Crystal	Space group	System	Theory	Remark	Result
α-cristobalite SiO2(101) with 4.9 Si-H per nm²	-	etch step (*O)3SiH + HF(g) → (*O)2SiHF + *OH (HF breaking the Si-O back bond), 1.63 nm² cell	r²SCAN+rVV10	-	zero-point correction to the activation barrier (from the adsorbed state) -0.05 eV; zero-point correction to the transition-state energy (relative to the separated reactants) 0.01 eV; zero-point correction to the adsorption energy before reaction 0.07 eV; zero-point correction to the reaction energy (from the separated reactants to the product) 0.10 eV
InGaZnO4	P2/m	P on O's site, with its cations ordered, on the O site with 2 Ga + 2 Zn neighbours at a mean 2.03 Å, net spin 1 μB at charge +2 and 0 μB at charge +1	DD-r²SCAN	one charge is never the lowest (negative U); such values missed their lab check	emission width at 0 K (electron capture at charge +2) 0.47 eV; emission width at 0 K (hole capture at charge +1) 0.43 eV